Calculated properties

## ordered Sn0.4Ge0.6Se0.4Te0.6(11-20) surface in R3m, rhombohedral, t_film = 4.2 Å
rMS-RPBEl results
remark: doubtful: it includes the strain energy of another functional's geometry
surface formation energy: 0.11 J/m^2

## MgLa2YCo intermetallic in P4/mmm, tetragonal, neutral missing Y atom, 30-atom host supercell
HISS results
average DOS within approximately ±0.4 eV of the Fermi level: 0.864 states/eV per atom